Simulation summary

At the PET-OMat-S (machine-learned potential) level, Y2GeMoS8 (I-4m2, No. 119) (under biaxial strain of -3% in the (001) plane) shows a volume of 24 Å³ per atom.